First-principles data

compound & symmetry & theory & Hill-averaged shear modulus G_H [GPa] & Hill-averaged Young's modulus [GPa] & ν (Hill average) & v_L (polycrystal) [km/s] & polycrystalline shear wave velocity [km/s] & elastic-constant Debye temperature T_D [K] \\
\hline
ordered Al0.25In0.75N & No. 221 & GGA-PBEsol & 117.7 & 293.5 & 0.247 & 6.797 & 3.938 & 573.2 \\